Computed values

r²SCAN+rVV10 run on a free-standing (111) film of 5 cation layers cut from polar orthorhombic (Pca21) Hf0.5Zr0.5O2, polar axis c, Hf and Zr in alternate planes, with 1 × (O replaced by 2 F) on each face per 45 Å² cell (remark: not checked against measurements) finished: polar displacement at the film centre normalised to bulk, projected on the bulk polarisation direction = 73 %, mid-film cation–anion polar displacement (in-plane magnitude) = 0.211 Å, polar shift of the cation sublattice against the anion sublattice at the slab center, toward the positive face = 0.062 Å